HSE06 + spin-orbit coupling gives holes in Mg2ZnSe2S (Cmc21) a thermoelectric power (TEP) at 600 K with doping of 1e+18 per cubic centimetre of 652 μV/K, a thermoelectric power (TEP) at 600 K with doping of 1e+19 per cubic centimetre of 455 μV/K, a thermoelectric power (TEP) at 600 K with doping of 1e+20 per cubic centimetre of 264 μV/K and a thermoelectric power (TEP) at 600 K with doping of 1e+21 per cubic centimetre of 109 μV/K.
HSE06 + spin-orbit coupling predicts that electrons in SrSiTeO6 (P312) has a thermoelectric power (TEP) at 600 K with doping of 1e+18 per cubic centimetre of -508 μV/K, a thermoelectric power (TEP) at 600 K with doping of 1e+19 per cubic centimetre of -312 μV/K and a thermoelectric power (TEP) at 600 K with doping of 1e+20 per cubic centimetre of -136 μV/K.
HSE06 + spin-orbit coupling gives p-type transport in CuAuTeSe3 (P2_1/m) a thermoelectric power (TEP) at 600 K with doping of 1e+18 per cubic centimetre of 180 μV/K, a thermoelectric power (TEP) at 600 K with doping of 1e+19 per cubic centimetre of 316 μV/K, a thermoelectric power (TEP) at 600 K with doping of 1e+20 per cubic centimetre of 151 μV/K and a thermoelectric power (TEP) at 600 K with doping of 1e+21 per cubic centimetre of 75 μV/K.
r2SCAN + spin-orbit coupling predicts that p-type transport in C10H8CdN2O4S (P-42_1m) has a thermoelectric power (TEP) at 600 K with doping of 1e+18 per cubic centimetre of 697 μV/K, a thermoelectric power (TEP) at 600 K with doping of 1e+19 per cubic centimetre of 499 μV/K, a thermoelectric power (TEP) at 600 K with doping of 1e+20 per cubic centimetre of 301 μV/K and a thermoelectric power (TEP) at 600 K with doping of 1e+21 per cubic centimetre of 112 μV/K.
r2SCAN + spin-orbit coupling predicts that p-type transport in C3H9Li2NO7S (P-1) (remark: The holes are so heavy that they may hop rather than move in bands, which the calculation assumes) has a thermoelectric power (TEP) at 600 K with doping of 1e+18 per cubic centimetre of 834 μV/K, a thermoelectric power (TEP) at 600 K with doping of 1e+19 per cubic centimetre of 636 μV/K, a thermoelectric power (TEP) at 600 K with doping of 1e+20 per cubic centimetre of 438 μV/K and a thermoelectric power (TEP) at 600 K with doping of 1e+21 per cubic centimetre of 240 μV/K.
r2SCAN + spin-orbit coupling predicts that conduction-band electrons in MgMoO4 (C2/c) has a thermoelectric power (TEP) at 600 K with doping of 1e+18 per cubic centimetre of -709 μV/K, a thermoelectric power (TEP) at 600 K with doping of 1e+19 per cubic centimetre of -510 μV/K, a thermoelectric power (TEP) at 600 K with doping of 1e+20 per cubic centimetre of -314 μV/K and a thermoelectric power (TEP) at 600 K with doping of 1e+21 per cubic centimetre of -132 μV/K.
r2SCAN + spin-orbit coupling predicts that p-type transport in Zr3O3N2 (Cm) has a thermoelectric power (TEP) at 600 K with doping of 1e+18 per cubic centimetre of 737 μV/K, a thermoelectric power (TEP) at 600 K with doping of 1e+19 per cubic centimetre of 539 μV/K, a thermoelectric power (TEP) at 600 K with doping of 1e+20 per cubic centimetre of 340 μV/K and a thermoelectric power (TEP) at 600 K with doping of 1e+21 per cubic centimetre of 140 μV/K.
r2SCAN + spin-orbit coupling predicts that conduction-band electrons in Ca5Nb4O15 (P-3m1) has a thermoelectric power (TEP) at 600 K with doping of 1e+18 per cubic centimetre of -755 μV/K, a thermoelectric power (TEP) at 600 K with doping of 1e+19 per cubic centimetre of -557 μV/K, a thermoelectric power (TEP) at 600 K with doping of 1e+20 per cubic centimetre of -362 μV/K and a thermoelectric power (TEP) at 600 K with doping of 1e+21 per cubic centimetre of -175 μV/K.
r2SCAN + spin-orbit coupling predicts that conduction-band electrons in Sr5Ga6O14 (P2_1/c) has a thermoelectric power (TEP) at 600 K with doping of 1e+18 per cubic centimetre of -456 μV/K, a thermoelectric power (TEP) at 600 K with doping of 1e+19 per cubic centimetre of -262 μV/K and a thermoelectric power (TEP) at 600 K with doping of 1e+20 per cubic centimetre of -100 μV/K.
r2SCAN + spin-orbit coupling gives p-type transport in IrPTe (P2_13) (remark: The undoped crystal's own electrons and holes change the coefficient by 10 μV/K or more up to 10¹⁸ per cm³ at 900 K, and the second set's often at heavier doping and lower temperature too. Those values hang on the gap, and on giving electrons and holes the same relaxation time. r2SCAN usually makes a gap too narrow. HSE06 gives these bands a gap of 1.45 eV) a thermoelectric power (TEP) at 600 K with doping of 1e+18 per cubic centimetre of 635 μV/K, a thermoelectric power (TEP) at 600 K with doping of 1e+19 per cubic centimetre of 437 μV/K, a thermoelectric power (TEP) at 600 K with doping of 1e+20 per cubic centimetre of 247 μV/K and a thermoelectric power (TEP) at 600 K with doping of 1e+21 per cubic centimetre of 94 μV/K.
HSE06 + spin-orbit coupling predicts that p-type transport in C12H6Li2O4 (P2_1/c) has a thermoelectric power (TEP) at 600 K with doping of 1e+18 per cubic centimetre of 748 μV/K, a thermoelectric power (TEP) at 600 K with doping of 1e+19 per cubic centimetre of 549 μV/K, a thermoelectric power (TEP) at 600 K with doping of 1e+20 per cubic centimetre of 350 μV/K and a thermoelectric power (TEP) at 600 K with doping of 1e+21 per cubic centimetre of 147 μV/K.
HSE06 + spin-orbit coupling gives holes in Cu2GaBSe4 (I-4) a thermoelectric power (TEP) at 600 K with doping of 1e+18 per cubic centimetre of 615 μV/K, a thermoelectric power (TEP) at 600 K with doping of 1e+19 per cubic centimetre of 419 μV/K, a thermoelectric power (TEP) at 600 K with doping of 1e+20 per cubic centimetre of 237 μV/K and a thermoelectric power (TEP) at 600 K with doping of 1e+21 per cubic centimetre of 106 μV/K.
HSE06 + spin-orbit coupling gives p-type transport in Sr3(AsO4)2 (R-3m) a thermoelectric power (TEP) at 600 K with doping of 1e+18 per cubic centimetre of 811 μV/K, a thermoelectric power (TEP) at 600 K with doping of 1e+19 per cubic centimetre of 613 μV/K, a thermoelectric power (TEP) at 600 K with doping of 1e+20 per cubic centimetre of 415 μV/K and a thermoelectric power (TEP) at 600 K with doping of 1e+21 per cubic centimetre of 222 μV/K.
HSE06 + spin-orbit coupling predicts that conduction-band electrons in MgTa2S4 (Imm2) has a thermoelectric power (TEP) at 600 K with doping of 1e+18 per cubic centimetre of -442 μV/K, a thermoelectric power (TEP) at 600 K with doping of 1e+19 per cubic centimetre of -426 μV/K, a thermoelectric power (TEP) at 600 K with doping of 1e+20 per cubic centimetre of -243 μV/K and a thermoelectric power (TEP) at 600 K with doping of 1e+21 per cubic centimetre of -93 μV/K.
HSE06 + spin-orbit coupling predicts that electrons in Ba2V2O7 (C2/m) has a thermoelectric power (TEP) at 600 K with doping of 1e+18 per cubic centimetre of -777 μV/K, a thermoelectric power (TEP) at 600 K with doping of 1e+19 per cubic centimetre of -579 μV/K, a thermoelectric power (TEP) at 600 K with doping of 1e+20 per cubic centimetre of -381 μV/K and a thermoelectric power (TEP) at 600 K with doping of 1e+21 per cubic centimetre of -187 μV/K.
HSE06 + spin-orbit coupling gives conduction-band electrons in γ-SeO2 a thermoelectric power (TEP) at 600 K with doping of 1e+18 per cubic centimetre of -647 μV/K, a thermoelectric power (TEP) at 600 K with doping of 1e+19 per cubic centimetre of -449 μV/K, a thermoelectric power (TEP) at 600 K with doping of 1e+20 per cubic centimetre of -253 μV/K and a thermoelectric power (TEP) at 600 K with doping of 1e+21 per cubic centimetre of -86 μV/K.
HSE06 + spin-orbit coupling predicts that holes in KYHP3O10 (P-1) (remark: The holes are so heavy that they may hop rather than move in bands, which the calculation assumes) has a thermoelectric power (TEP) at 600 K with doping of 1e+18 per cubic centimetre of 737 μV/K, a thermoelectric power (TEP) at 600 K with doping of 1e+19 per cubic centimetre of 539 μV/K, a thermoelectric power (TEP) at 600 K with doping of 1e+20 per cubic centimetre of 340 μV/K and a thermoelectric power (TEP) at 600 K with doping of 1e+21 per cubic centimetre of 139 μV/K.
r2SCAN + spin-orbit coupling predicts that conduction-band electrons in ordered MgSn0.5Ge0.5N2 (Pmn2_1) has a thermoelectric power (TEP) at 600 K with doping of 1e+18 per cubic centimetre of -381 μV/K, a thermoelectric power (TEP) at 600 K with doping of 1e+19 per cubic centimetre of -193 μV/K and a thermoelectric power (TEP) at 600 K with doping of 1e+20 per cubic centimetre of -62 μV/K.
HSE06 + spin-orbit coupling predicts that p-type transport in 2H-AgInO2 (P6_3/mmc) has a thermoelectric power (TEP) at 600 K with doping of 1e+18 per cubic centimetre of 825 μV/K, a thermoelectric power (TEP) at 600 K with doping of 1e+19 per cubic centimetre of 627 μV/K, a thermoelectric power (TEP) at 600 K with doping of 1e+20 per cubic centimetre of 428 μV/K and a thermoelectric power (TEP) at 600 K with doping of 1e+21 per cubic centimetre of 226 μV/K.
HSE06 + spin-orbit coupling predicts that electrons in SrB2C2 (I4/mcm) has a thermoelectric power (TEP) at 600 K with doping of 1e+18 per cubic centimetre of -590 μV/K, a thermoelectric power (TEP) at 600 K with doping of 1e+19 per cubic centimetre of -394 μV/K, a thermoelectric power (TEP) at 600 K with doping of 1e+20 per cubic centimetre of -203 μV/K and a thermoelectric power (TEP) at 600 K with doping of 1e+21 per cubic centimetre of -69 μV/K.
r2SCAN + spin-orbit coupling gives holes in BaAl2Si3O4N4 (Cmc21) a thermoelectric power (TEP) at 600 K with doping of 1e+18 per cubic centimetre of 747 μV/K, a thermoelectric power (TEP) at 600 K with doping of 1e+19 per cubic centimetre of 549 μV/K, a thermoelectric power (TEP) at 600 K with doping of 1e+20 per cubic centimetre of 351 μV/K and a thermoelectric power (TEP) at 600 K with doping of 1e+21 per cubic centimetre of 158 μV/K.
r2SCAN + spin-orbit coupling gives p-type transport in ilmenite MgSnO3 a thermoelectric power (TEP) at 600 K with doping of 1e+18 per cubic centimetre of 849 μV/K, a thermoelectric power (TEP) at 600 K with doping of 1e+19 per cubic centimetre of 650 μV/K, a thermoelectric power (TEP) at 600 K with doping of 1e+20 per cubic centimetre of 452 μV/K and a thermoelectric power (TEP) at 600 K with doping of 1e+21 per cubic centimetre of 258 μV/K.
r2SCAN + spin-orbit coupling gives p-type transport in KCuS (Pnma) a thermoelectric power (TEP) at 600 K with doping of 1e+18 per cubic centimetre of 729 μV/K, a thermoelectric power (TEP) at 600 K with doping of 1e+19 per cubic centimetre of 530 μV/K, a thermoelectric power (TEP) at 600 K with doping of 1e+20 per cubic centimetre of 331 μV/K and a thermoelectric power (TEP) at 600 K with doping of 1e+21 per cubic centimetre of 121 μV/K.
HSE06 + spin-orbit coupling predicts that p-type transport in Bi2Te3 (Fmm2) has a thermoelectric power (TEP) at 600 K with doping of 1e+18 per cubic centimetre of -72 μV/K, a thermoelectric power (TEP) at 600 K with doping of 1e+19 per cubic centimetre of 45 μV/K, a thermoelectric power (TEP) at 600 K with doping of 1e+20 per cubic centimetre of 228 μV/K and a thermoelectric power (TEP) at 600 K with doping of 1e+21 per cubic centimetre of 87 μV/K.